First-principles data

AgMgSn (I4/mmm) | r²SCAN+rVV10 | N(E) within ~0.4 eV of E_F: 0.330 states/eV per atom